Within HSE06, Zr3TiO8 (I-42m) is found to have an ion-clamped dielectric constant of 4.79, a minimum optical phonon frequency at q = 0 of 102 cm⁻¹ and a highest Γ-point phonon frequency including LO–TO splitting of 820 cm⁻¹.